Computed values

Within GGA-PBEsol, a neutral magnesium vacancy defect (Vac_Mg) in Mg2Rh (space group #139) (27-atom cell, Mg-rich) (remark: doubtful) is found to have a formation energy of 2.34 eV.

Within optPBE-vdW, HfTiZr2Se2Te6 (space group P1) (remark: doubtful: it includes the strain energy of another functional's geometry) is found to have a formation energy of -0.95 eV/atom.

Within r2SCAN+D3(BJ)-ATM, antimony at the tellurium position (Sb_Te) in Cd7S3Se2Te2 (space group #44) (1 in 4) (remark: doubtful: it includes the strain energy of another functional's geometry) is found to have a substitution energy of 1.72 eV.

A 2D sheet of BiGeScTe4 was studied in GGA-PBEsol (remark: doubtful), where its ionization potential equals 5.70 eV.

Within GGA-PBEsol, YFe2O6 (space group P-31m) is found to have a formation energy of -1.96 eV/atom.

Lanthanum at the strontium position (La_Sr) in NiO6PtSr2 (space group #148) (1 in 6) was studied in PBEsol+DMFT, where its largest lasting moment of a d shell in the paramagnet equals 0.926 μB and its largest instantaneous moment of a d shell equals 1.451 μB.

A neutral Fe vacancy in Ba3SrFe2O9 (space group P-3m1) (45-atom cell, from the pure elements) was studied in optB88-vdW (remark: not the ground state; doubtful: it includes the strain energy of another functional's geometry), where its formation energy equals 8.53 eV.

Within GGA-PBEsol, a neutral bromine vacancy defect (Vac_Br) in AuBr4K2 (space group #123) (28-atom cell, from the pure elements) is found to have a formation energy of 1.19 eV.

Within GGA-PBEsol, CdHgSe2Sn4Te4 (space group #5) is found to have a volume of 28.1 Å³/atom.

A (10-10) slab of AsClSr2 (space group #166) (7.7 Å film) was studied in HISS, where its work function equals 3.11 eV.

ordered CdS0.5Se0.5 (space group #160) was studied in HSE, where its computed widest gap near the Fermi level equals 1.562 eV and its computed gap between filled and empty levels equals 1.562 eV.

Within HSE, a neutral tin vacancy defect (Vac_Sn) in PbRb4SnZn2 (space group #38) (32-atom cell) (remark: doubtful: the moment doesn't fit the electron count, so bands are partly filled on this k-mesh) is found to have a computed gap between filled and empty levels of 0.000 eV, a net spin moment of the cell of 1.25 μB and a largest spin moment on one atom of 0.045 μB.